DFT results

Al₂Si₂S₅O [Cm, #8] was studied in SevenNet-0 (machine-learned potential), where its cell volume per atom equals 18.4 Å3/atom.
the cobalt aluminum antimonide CoAlSb [F4̄3m, #216] was studied in GGA-PBEsol, where its cell volume per atom equals 16.5 Å3/atom.
Within r²SCAN+D3(BJ), the barium gold telluride BaAu₂Te₂ [P3̄m1, #164] is found to have a cell volume per atom of 30.6 Å3/atom.
Lu2NO [R-3m] was studied in MACE-MPA-0 (machine-learned potential), where its cell volume per atom equals 13.0 Å3/atom.